First-principles data

At the r2SCAN ΔSCF level, an In atom (neighbours O at 2.08, 2.13, 2.16 and 2.20 Å; H at 1.99 Å; nearest metal Ga at 3.04 Å; 1.99 Å from the defect) at an O vacancy holding one H (charge +1; as H on metal; the missing O was bonded to 4 In; nearest metals In at 2.1 Å, In at 2.1 Å, In at 2.4 Å, In at 2.5 Å and Ga at 3.4 Å) in amorphous InGaO_x (In/Ga = 2/1) (remark: not checked against measurements; a learned potential made the glass; without the cell's charged background, about 0.2 eV higher per unit of positive charge) shows an In 3d core-level binding energy shift relative to the In average in the defect-free film of 0.38 eV. At the r2SCAN ΔSCF level, an In atom (with a share of the trapped electrons; neighbours O at 2.08, 2.09, 2.15 and 2.47 Å; nearest metal In at 2.82 Å; 4.18 Å from the defect) at interstitial H (charge -1; as a hydroxyl; nearest metals In at 2.5 Å, In at 2.6 Å, In at 2.8 Å, In at 2.9 Å and In at 3.3 Å) in amorphous In₂O₃ (remark: not checked against measurements; a learned potential made the glass; it may ionize in a larger cell; metals trap two of the electrons, and in HSE06 such forms are almost never as stable as charge +1; without the cell's charged background, about 0.2 eV higher per unit of positive charge) shows an In 3d core-level binding energy shift relative to the In average in the defect-free film of -0.28 eV. According to HSE06 ΔSCF on r2SCAN geometries, an In atom (neighbours O at 2.12, 2.19, 2.21, 2.22 and 2.41 Å; H at 1.85 Å; nearest metal In at 3.03 Å; 1.85 Å from the defect) at an O vacancy holding one H (charge -1; as H on metal; the missing O was bonded to 3 In and 1 Ga; nearest metals In at 2.1 Å, In at 2.2 Å, Ga at 2.5 Å, In at 2.7 Å and In at 3.6 Å) in amorphous InGaO_x (In/Ga = 3/1) (remark: not checked against measurements; a learned potential made the glass; it may ionize in a larger cell; metals trap two of the electrons, and in HSE06 such forms are almost never as stable as charge +1; without the cell's charged background, about 0.2 eV higher per unit of positive charge) has an In 3d core-level binding energy shift relative to the In average in the defect-free film of 0.25 eV. According to r2SCAN ΔSCF, an In atom (neighbours O at 2.02, 2.02, 2.07 and 2.16 Å; nearest metal Ga at 2.99 Å; 2.36 Å from the defect) at an O vacancy (charge +2; the missing O was bonded to 2 In, 1 Ga and 1 Zn; nearest metals Zn at 2.3 Å, Ga at 2.3 Å, In at 2.4 Å, In at 2.4 Å and Zn at 3.7 Å) in amorphous InGaZnO₄ generated with a cooling rate of 3 K/ps (remark: not checked against measurements; a learned potential made the glass; without the cell's charged background, about 0.2 eV higher per unit of positive charge) has an In 3d core-level binding energy shift relative to the In average in the defect-free film of 0.27 eV. At the r2SCAN ΔSCF level, an In atom (neighbours O at 2.03, 2.08, 2.14 and 2.51 Å; H at 1.78 Å; nearest metal Zn at 2.94 Å; 1.78 Å from the defect) at an O vacancy holding one H (charge +1; as H on metal; the missing O was bonded to 3 In; nearest metals In at 2.0 Å, In at 2.3 Å, In at 3.4 Å, In at 3.6 Å and In at 3.8 Å) in amorphous InZnO_x (In/Zn = 2/1) (remark: not checked against measurements; a learned potential made the glass; without the cell's charged background, about 0.2 eV higher per unit of positive charge) shows an In 3d core-level binding energy shift relative to the In average in the defect-free film of 0.33 eV. According to LAK ΔSCF on r2SCAN geometries, an In atom (with a share of the trapped electrons; neighbours O at 2.09, 2.17, 2.26 and 2.31 Å; nearest metal In at 2.85 Å; 1.78 Å from the defect) at an O vacancy (charge 0; the missing O was bonded to 4 In; nearest metals In at 1.8 Å, In at 1.9 Å, In at 2.3 Å, In at 2.8 Å and Zn at 3.8 Å) in amorphous 3:1:1 indium-gallium-zinc oxide (remark: not checked against measurements; a learned potential made the glass; the structure isn't a minimum in HSE06; includes a lasting rearrangement of the glass) has an In 3d core-level binding energy shift relative to the In average in the defect-free film of -0.10 eV. At the r2SCAN ΔSCF level, an In atom (with a share of the trapped electrons; neighbours O at 2.15, 2.21 and 2.22 Å; nearest metal Ga at 2.69 Å; 3.52 Å from the defect) at interstitial H (charge -1; as a hydroxyl; nearest metals Ga at 2.6 Å, Ga at 2.6 Å, In at 2.6 Å, Ga at 2.6 Å and In at 2.7 Å) in amorphous In-Ga-Zn oxide (In:Ga:Zn = 3:2:1) (remark: not checked against measurements; a learned potential made the glass; it may ionize in a larger cell; metals trap two of the electrons, and in HSE06 such forms are almost never as stable as charge +1; without the cell's charged background, about 0.2 eV higher per unit of positive charge) shows an In 3d core-level binding energy shift relative to the In average in the defect-free film of -0.33 eV. According to HSE06 ΔSCF on r2SCAN geometries, an In atom (with a share of the trapped electrons; neighbours O at 2.09, 2.11, 2.40 and 2.40 Å; nearest metal In at 2.80 Å; 2.63 Å from the defect) at interstitial H (charge -1; as a hydroxyl; nearest metals In at 2.5 Å, In at 2.5 Å, In at 2.6 Å, In at 2.8 Å and Ga at 3.0 Å) in amorphous InGaO_x (In/Ga = 1/1) (remark: not checked against measurements; a learned potential made the glass; metals trap two of the electrons, and in HSE06 such forms are almost never as stable as charge +1; includes a lasting rearrangement of the glass; without the cell's charged background, about 0.2 eV higher per unit of positive charge) has an In 3d core-level binding energy shift relative to the In average in the defect-free film of -0.06 eV. At the r2SCAN ΔSCF level, an In atom (with a share of the trapped electrons; neighbours O at 2.23, 2.31 and 2.32 Å; nearest metal Zn at 3.07 Å; 4.09 Å from the defect) at interstitial H (charge -1; as a hydroxyl; nearest metals Zn at 2.3 Å, In at 2.5 Å, Zn at 2.6 Å, In at 2.8 Å and In at 2.8 Å) in amorphous 2:1:3 indium-gallium-zinc oxide (remark: not checked against measurements; a learned potential made the glass; it may ionize in a larger cell; metals trap two of the electrons, and in HSE06 such forms are almost never as stable as charge +1; without the cell's charged background, about 0.2 eV higher per unit of positive charge) shows an In 3d core-level binding energy shift relative to the In average in the defect-free film of -0.71 eV. At the HSE06 ΔSCF on r2SCAN geometries level, an In atom (with a share of the trapped electrons; neighbours O at 2.16, 2.26, 2.28 and 2.29 Å; nearest metal In at 2.86 Å; 1.73 Å from the defect) at an O vacancy with one H 2.1 Å away (charge -1; as H on metal; the missing O was bonded to 3 In; the metals nearest to the vacant site are In at 1.7 Å, In at 1.8 Å, In at 2.2 Å, In at 3.6 Å and In at 3.9 Å) in amorphous InZnO_x (In/Zn = 5/1) (remark: not checked against measurements; a learned potential made the glass; the structure isn't a minimum in HSE06; metals trap two of the electrons, and in HSE06 such forms are almost never as stable as charge +1; without the cell's charged background, about 0.2 eV higher per unit of positive charge) shows an In 3d core-level binding energy shift relative to the In average in the defect-free film of 0.08 eV.